Calculated properties

KNbCl$_6$ (No. 119) by optB88-vdW (remark: doubtful) → electron band mass 1.57 m₀
SnWO$_5$ (No. 6) by PBE (remark: doubtful) → electron band mass 0.53 m₀